DFT results

We ran r2SCAN+rVV10//rev-vdW-DF2 on an intermetallic ZrAl3(103) slab (space group #139) (outer planes as cut: Al/Al/Al/Zr at depths of 0.0/0.4/0.8/1.2 Å, axes: 4.0 × 4.0 × 17.3 Å) (remark: not checked against measurements) and found that its electron work function is 4.36 eV. Experiment gives ZrAl3 (phase not stated) a work function of 3.31 eV (1400 K, approximate). We ran r2SCAN on w-Al0.83Sc0.17N:La with La at 4.17% of cation sites (stress-free, Al38Sc8La2N48 SQS supercell, one configuration) and found that its κ⊥ (static, perpendicular to c, fixed strain) is 9.54 and its static dielectric constant along c at fixed strain is 11.78.